First-principles data

Formula & Space group & Case & Method & Remark & Result \\
\hline
TmIr & Pm3̄m & element: H & r²SCAN & 4f levels left out & mean binding energy of H in the voids 0.25 eV per atom; swelling on filling with H 37.0 %; H atoms taken up per formula unit 3; energy above rivals once filled with H 17 meV per atom \\
Gd₂PI₂ & P3̄m1 & - & r2SCAN+rVV10 & - & energy of formation -1.73 eV per atom \\
NiBeB & Pnma & - & r²SCAN & - & density 5.63 g/cm³; cohesive energy 5.03 eV/atom; states at Fermi level 0.387 per eV per atom \\
alpha-LaB₃O₆ & - & - & r2SCAN+rVV10 & - & shear modulus 58 GPa; Young's modulus 152 GPa \\
Ti₅O₇Cl₆ & C2 & - & r²SCAN & - & density 1.83 g/cm³; energy above competing phases 69 meV/atom; cohesive energy 5.48 eV/atom \\
TiReF₈ & Cmmm & transition: Néel & r2SCAN linear response & - & Curie-Weiss temperature by linear response -61 K; magnon bandwidth by linear response 10 meV; magnon speed by linear response 6.1 km/s \\
ScMn2Ga3 & P4/mmm & - & r²SCAN & - & energy of formation -0.34 eV per atom \\
LiNiZnAl & F4̄3m & - & r²SCAN & - & density 5.32 g/cm³; cohesive energy 3.17 eV/atom; states at Fermi level 0.33 per eV per atom \\